Simulation summary

[rev-vdW-DF2] AlH(N(CH3)2) adsorbed on Al-terminated Al3Ta(110): d_min(Al–Ta), adsorbate Al to surface Ta = 2.70 Å, shortest adsorbate-surface Al-Al bond length = 2.80 Å, d_min(N–Al), adsorbate N to surface Al = 2.01 Å, internal Al-N bond length of the adsorbate = 1.98 Å, internal C-N bond length of the adsorbate = 1.48 Å, internal Al-H bond length of the adsorbate = 1.61 Å